First-principles data

Crystal  Symmetry  System  Functional  Remark  Result
Al1 Ga2 Sb3  #156  P3m1-ordered, unlike-pair fraction 33%  PBE  doubtful: the k-mesh, or the interpolation on it, may be too coarse  energy relative to the P3m1 order with 17% unlike pairs 0.463 meV/atom
Ni3 Sb1  #225  fixed Ni$_3$Al cell  PBE  -  density of states within about 0.2 eV of the Fermi level 0.545 states/eV per atom; mean Fermi velocity 6.041 10⁵ m/s; largest spin moment on one atom 0.000 μB